Calculated properties

Formula & Space group & Method & Remark & Highest optical phonon frequency at Γ [cm-1] \\
\hline
AlCrF6 & R-3 & r²SCAN+U & without LO-TO splitting & 675 \\
Cu2ZnSiTe2S2 & C2 & r2SCAN & without LO-TO splitting & 458 \\
Ti3TeO8 & P1 & r2SCAN & without LO-TO splitting & 935 \\
CaGa2O4 & Ama2 & r2SCAN & has imaginary modes; without LO-TO splitting & 772 \\